Calculated properties

DFT (PBEsol) run on LaAuCuGa (space group #160) finished: DOS within ~0.2 eV of EF = 0.677 states/eV per atom, average Fermi velocity = 3.896 10⁵ m/s, Voigt–Reuss–Hill shear modulus = 26.63 GPa, isotropic Young's modulus in the Voigt–Reuss–Hill (VRH) scheme = 72.47 GPa, elastic constant C11 = 137.5 GPa, elastic constant C12 = 71.47 GPa
optB88-vdW run on TaGaAl2 (space group I4/mmm) finished: DOS within ~0.2 eV of EF = 0.141 states/eV per atom
rVV10 run on HgSnSe2 (space group #123) finished: DOS within ~0.2 eV of EF = 0.285 states/eV per atom, average Fermi velocity = 7.086 10⁵ m/s, Voigt–Reuss–Hill shear modulus = 20.50 GPa, isotropic Young's modulus in the Voigt–Reuss–Hill (VRH) scheme = 54.38 GPa, elastic constant C11 = 77.73 GPa, elastic constant C12 = 46.51 GPa
DFT (LDA) run on ScAgPtZn (space group F-43m), on the lattice of ScRhPtZn finished: DOS within ~0.2 eV of EF = 0.453 states/eV per atom, average Fermi velocity = 6.609 10⁵ m/s
DFT (r2SCAN) run on Sc2Ni2GeSi (space group P-6m2) (remark: doubtful) finished: DOS within ~0.2 eV of EF = 0.444 states/eV per atom
DFT (r2SCAN) run on MgSc4C2S (space group #187) finished: DOS within ~0.2 eV of EF = 0.493 states/eV per atom
r2SCAN+SOC run on V4GaAlN2 (space group P-6m2) finished: DOS within ~0.2 eV of EF = 0.705 states/eV per atom
optB88-vdW run on ditungsten nitride (W2N) (space group #194) finished: DOS within ~0.2 eV of EF = 0.674 states/eV per atom
TASK run on SnSi3 (space group #63) finished: DOS within ~0.2 eV of EF = 0.119 states/eV per atom
MS2 run on CoMgSb (space group F-43m) finished: DOS within ~0.2 eV of EF = 0.847 states/eV per atom, average Fermi velocity = 4.696 10⁵ m/s
mBEEF run on MgYPt4 (space group #216), lattice parameters set to MgYNi4 values finished: DOS within ~0.2 eV of EF = 0.410 states/eV per atom
DFT (PBEsol) run on Rh3IrAl4 (space group #123) finished: DOS within ~0.2 eV of EF = 0.297 states/eV per atom, Voigt–Reuss–Hill shear modulus = 113.5 GPa, isotropic Young's modulus in the Voigt–Reuss–Hill (VRH) scheme = 290.8 GPa, elastic constant C11 = 352.5 GPa, elastic constant C12 = 154.4 GPa, elastic constant C13 = 156.3 GPa